DFT results

| formula | case | theory | remark | result |
|---|---|---|---|---|
| interstitial H in a non-crystalline In-Ga-Zn mixed oxide (In:Ga:Zn = 2:3:1 by moles of metal) | 29 electron-trapping sites sampled, Fermi level at the CBM | HSE06 (relaxed in HSE06) | a learned potential made the glass | percentage of sites with q = +1 as the lowest-energy charge state 100 % |
| dipolar dissociation (DD) channel e⁻ + GaH(PH₃) → H⁻ + [Ga(PH₃)]⁺ + e⁻ (gas phase) | - | ωB97M-V//ωB97X-D3(BJ) | not checked against measurements | reaction threshold energy from thermochemistry at 0 K 7.37 eV |